First-principles data

vacancy-compensated Be-doped Hf0.5Zr0.5O2 in the antipolar Pbca structure, 3.12% Be on cation sites, 1.56% V_O on O sites, coherent with the (001) plane of the polar phase at -2% biaxial strain, in its own most stable orientation, one SQS supercell (Zr16Hf15BeO63) | r2SCAN+rVV10 | effective coordination number of O: 3.3 | mean bond distance of O to its bonded neighbours: 2.107 Å
Cu in Fm-3m, adsorbed atomic I on the (100) surface, unreconstructed, with the step along [011], on the vicinal (9 -1 1) surface with terraces 11.4 Å wide, one I per 7.6 Å of step, with I at the step, bonded to 2 Cu of the terrace, 1 Cu of the step's edge and 2 Cu of the step's foot | r2SCAN+rVV10 on rescaled PBEsol geometries (remark: not checked against measurements) | E − E(most stable terrace site): 0.15 eV
Ti5Si3 (pentatitanium trisilicide) in P63/mcm, no. 193, migration of the indium interstitial | r²SCAN (remark: a structure wasn't relaxed in its final electronic state) | In magnetic moment at the saddle point: 0 μB | relaxation volume ΔV_rel at the transition state: 25.0 Å^3 | closest In-Ti contact in the saddle-point configuration: 2.40 Å | closest In-Si contact in the saddle-point configuration: 2.90 Å
zinc blende gallium phosphide, tellurium-for-phosphorus substitution neighboring a silicon-for-gallium substitution (TeP–SiGa), charge +1, spin 1/2, about C3v symmetry, nucleus: Te with 3 Ga at 2.64 Å and 1 Si at 2.87 Å, part of the defect, 2.87 Å from the atom with the most spin | PBEsol on HSE06 geometries (remark: this charge is never the stable one) | spin density integrated over the atom's Voronoi cell: 0.031 electrons
H interstitial at the coincidence-site interface between θ-CuAl2(001) (Al-terminated) and WC-type TaN(0001) (Ta-terminated), A = 1.08 nm² per solute, coincidence lattice of 3:15 surface meshes, azimuthal rotation 15°, TaN strained by 0.1% and -3.7% | r²SCAN (remark: this method missed its lab check; an idealized interface, with no sites tried inside the TaN; the host has moments that may be an artifact; the conductor would break within itself first; the fracture surfaces are metastable) | Rice-Wang change in work of separation per solute atom, solute on the CuAl2 fracture surface (negative if embrittling): -0.37 eV | shift in the work of separation per unit interface area due to segregation, for cleavage leaving the solute on CuAl2: -0.05 J m⁻²
ligand redistribution WH3(O)F(g) + SiH4(g) → WH4(O)(g) + SiH3F(g) | transition-state theory with Eckart tunneling on ωB97M-V//ωB97X-D3(BJ) (ωB97X-V for some structures) (remark: not checked against measurements) | high-pressure-limit log₁₀(reaction efficiency per collision) at 100 °C: -11.8 | high-pressure-limit log₁₀(reaction efficiency per collision) at 200 °C: -10.2 | high-pressure-limit log₁₀(reaction efficiency per collision) at 300 °C: -9.1 | high-pressure-limit log₁₀(reaction efficiency per collision) at 400 °C: -8.4
a single H adatom on Zn(0001) | transition-state theory on r2SCAN+rVV10 (remark: this method missed its lab check on barriers; only a scale, as the barrier is under 3 kT) | per-path rate constant for hopping in the lowest-barrier direction at 250 °C: 1e+12 s⁻¹ | per-path rate constant for hopping in the lowest-barrier direction at 400 °C: 1.6e+12 s⁻¹
interstitial O near the interface of SiO2 on the polar faces of Al0.25Ga0.75N, 0.5 Å into the amorphous SiO2 from interface 2, the N face, (000-1), of Al0.25Ga0.75N against SiO2, bonded to 2 Si at charge 0, bonded to 1 Ga + 1 Si at charge -2 | HSE (remark: one site in one model; shallow levels aren't counted; the defect moves or rebonds away from this site; its depth differs with its charge) | stable charge state at the VBM of Al0.25Ga0.75N: 0.00 e | equilibrium charge state with EF at the conduction band edge of Al0.25Ga0.75N: -2 e
Co substituting for Si at the Σ5 (310)[001] symmetric tilt grain boundary in fluorite NiSi2, solute on the Si site 1.2 Å away from the interface plane, boundary area of 0.92 nm² per solute atom | r²SCAN (remark: not checked against measurements) | segregation energy E_seg (zero: solute substituting in bulk NiSi2, negative: bound): 0.10 eV
(101)-oriented alpha-cristobalite SiO2 with 4.9 Q3 Si-OH surface sites per nm², band of the O-H stretch of hydrogen-bonded OH2 bonded to Mg (one mode per cell) at the reacting site before the step Mg-O-H* + Hf(NMe2)4 → Mg-O-Hf(NMe2)3* + HNMe2 (earlier: MgCp2 binds at O-H and loses Cp as CpH, then H2O replaces the grafted group's Cp with OH, releasing CpH), A_cell = 1.6 nm² | r2SCAN+rVV10 (remark: such values missed their lab check in r2SCAN+rVV10; other bonds also changed, which the equation doesn't show; rough for a hydrogen-bonded group) | anharmonic wavenumber ν̃_anh (Morse approximation): 2997 1/cm
zinc and titanium co-doped Al0.67Sc0.33N, rocksalt phase, at 2.08% and 2.08% of the cation sites, respectively, fully relaxed, single Al30Sc16TiZnN48 SQS | r2SCAN+rVV10 (remark: this method missed its lab check) | total energy difference with respect to the wurtzite phase: 99.9 meV per formula unit
amorphous Si2N2O (1.7 NH2, 3.4 OH, 3.4 NH per nm²) with 5.1 HF per nm² adsorbed, removal of one surface atom as H2O(g), A = 1.18 nm² per surface cell | RPBE//r2SCAN+rVV10 (remark: not checked against measurements; a rebuilt layer, which a real surface needn't reach; an upper bound; one patch of a glass that a learned potential made; the starting surface has a lower form) | E_removal (easiest site found, any ligands from the surface): 0.79 eV